We ran LDA on In substituting for Ge in GeCS4 in I-4 (1 in 5) (remark: doubtful) and found that its substitution energy is 0.40 eV.